DFT results

Task: estimate the r²SCAN result for ZnMg₂AsClI₂ in Pm.
Answer: mean Zn–neighbor distance (4 nearest neighbors) 2.691 Å and mean Mg–neighbor distance (4 nearest neighbors) 2.646 Å

Q: What does r²SCAN give for Zn4S2SeTe in Pm?
A: The mean Zn–neighbor distance (4 nearest neighbors) is 2.447 Å.

Q: What does r²SCAN give for Zn₂Cd₃Se₃Te₂ in Cm?
A: The mean Zn–neighbor distance (4 nearest neighbors) is 2.572 Å.

Q: What does r²SCAN give for CaMgZn2Bi2N6 in P1?
A: The mean Zn–neighbor distance (4 nearest neighbors) is 2.046 Å.